InRh₂Gd (#139) by HISS → electronic density of states near the Fermi level (within about 0.4 eV) 0.281 states/eV per atom, spin polarization around the Fermi energy -22.30 %, largest atomic spin magnetic moment 7.123 μ_B
Pd₃CaSr₂Si₆ (#12) by optB86b-vdW → electronic density of states near the Fermi level (within about 0.4 eV) 0.300 states/eV per atom
Mo₂Ti₂Se₅Te₃ (#156), +1% biaxial strain parallel to (0001) by vdW-DF3-opt1 → electronic density of states near the Fermi level (within about 0.4 eV) 0.414 states/eV per atom, strain energy 1.913 meV per atom, mean in-plane stress (negative in compression) 1.318 GPa
ordered Al₀.₃₇₅In₀.₆₂₅ (#38) by rev-vdW-DF2 → electronic density of states near the Fermi level (within about 0.4 eV) 0.462 states/eV per atom